Calculated properties

Q: What does PBEsol ΔSCF on r2SCAN+rVV10 geometries give for a surface Co atom (bonded to H and 9 Co, and to Si of the adsorbate; 0.1 Å above the adsorbate-free surface's top heavy atom; one of 3 alike) beside reacted SiH4 (split into SiH3 (on Co) and H (on Co)) on bare Co(0001) slab (1.19 nm⁻² coverage) (remark: its lab check passed, but had no case like this; other products may be lower; about the mean of a spin-split line)?
A: The core-level Co 2p3/2 binding-energy shift (relative to the substrate's own line) is 0.00 eV.

Q: What does RPBE ΔSCF on r2SCAN+rVV10 geometries give for a surface Co atom (bonded to 7 Si, and to O of the adsorbate; 0.5 Å below the adsorbate-free surface's top heavy atom; one of 2 alike) beside intact adsorbed O3 on (111)-oriented CoSi2 with a bare surface ending in the atomic planes Si, Co, Si (0.91 nm⁻² coverage) (remark: its lab check passed, but had no case like this; at best metastable, as a reacted form is lower)?
A: The core-level Co 2p3/2 binding-energy shift (relative to the substrate's own line) is -0.24 eV.

Task: estimate the r2SCAN ΔSCF on r2SCAN+rVV10 geometries result for a Co atom (in C10H10Co2O4; bonded to 5 C and Co) of reacted dicobalt hexacarbonyl tert-butylacetylene (split into C10H10Co2O4 (on Ir), CO (on Ir and O) and CO2 (with O from the slab, with no bond to the surface)) on Ir(111), with a quarter layer of O in fcc hollows (2×2) (coverage 0.98 per nm²) (remark: not checked against measurements; other products may be lower; less sure for a transition metal in a compound).
Answer: core-level Co 2p3/2 binding-energy shift (relative to Co bonded to 5 C and Co in gaseous CCTBA, after adding the adsorbate-free surface's work function) -2.23 eV, initial-state part of the Co 2p3/2 shift (relative to Co bonded to 5 C and Co in gaseous CCTBA, after adding the adsorbate-free surface's work function) 0.17 eV and final-state (screening) part of the Co 2p3/2 shift (relative to Co bonded to 5 C and Co in gaseous CCTBA, after adding the adsorbate-free surface's work function) -2.40 eV

Q: What does r2SCAN ΔSCF on r2SCAN+rVV10 geometries give for a Co atom (in C6H5CoO; bonded to 6 C, and to 3 Ru of the surface) of reacted CoCp(CO)2 (split into C6H5CoO (on Ru) and CO (on Ru)) on bare Ru(0001) (coverage 0.99 per nm²) (remark: not checked against measurements; other products may be lower; less sure for a transition metal in a compound)?
A: The core-level Co 2p3/2 binding-energy shift (relative to Co bonded to 7 C in gaseous CoCp(CO)2, after adding the adsorbate-free surface's work function) is -2.68 eV, the initial-state part of the Co 2p3/2 shift (relative to Co bonded to 7 C in gaseous CoCp(CO)2, after adding the adsorbate-free surface's work function) is 0.51 eV and the final-state (screening) part of the Co 2p3/2 shift (relative to Co bonded to 7 C in gaseous CoCp(CO)2, after adding the adsorbate-free surface's work function) is -3.19 eV.